Calculated properties

| formula | space group | case | method | surface energy [J/m²] |
|---|---|---|---|---|
| rhombohedral HfLuN2 | R-3m | (10-17) face | DFT (PBEsol) | 2.08 |